{"compound": "gaseous OsF2", "system": "name: osmium difluoride", "method": "binary-encounter-Bethe (BEB) theory on G0W0 levels//ωB97X-D3(BJ)", "remark": "not checked against measurements", "total electron-impact ionization cross section at the peak [Å²]": 8.24, "electron kinetic energy at the ionisation cross-section peak (E_peak) [eV]": 92}
{"compound": "gaseous SnBrI2", "system": "name: bromodiiodotin", "method": "binary-encounter-Bethe (BEB) theory on Hartree-Fock orbitals with an ωB97M-V threshold", "remark": "this method missed its lab check", "total electron-impact ionization cross section at the peak [Å²]": 17.9}